Simulation summary

| Crystal | Symmetry | Functional | Density of states within about 0.2 eV of the Fermi energy [states/eV per atom] | Fermi-surface average of v_F [10⁵ m/s] |
|---|---|---|---|---|
| NbNi2Al | Fm-3m | LDA | 0.608 | 3.269 |